Computed values

According to PET-OMat-S (machine-learned potential), trigonal BaGaGeH [P3m1] ((11-20) in-plane biaxial strain of +3%) has a softest optical mode frequency at q = 0 (negative if unstable) of 86.53 cm⁻¹.